Simulation summary

- NbCo2 [P63/mmc]: mTASK density of states within about 0.4 eV of the Fermi energy 0.952 states/eV per atom, spin polarisation near the Fermi level -28.52 %, highest spin magnetic moment among all atomic sites 1.822 μB
- GeF$_2$ (germanium difluoride) [P2$_1$2$_1$2$_1$], Pb atom occupying a Ge lattice site ($\mathrm{Pb_{Ge}}$), 1 out of 8: r²SCAN+rVV10 computed largest gap near E$_F$ 4.395 eV, computed energy of the lowest unoccupied state relative to the highest occupied state 4.395 eV
- In$_3$Al$_2$N$_4$As [Cm]: r2SCAN mean atomic volume 15.7 Å³/atom
- ordered In$_{0.25}$Ga$_{0.75}$As [Amm2]: r²SCAN+D3(BJ) (remark: doubtful: it includes the strain energy of another functional's geometry) formation energy referenced to the P42/mnm phases of InAs and GaAs 18.82 meV/atom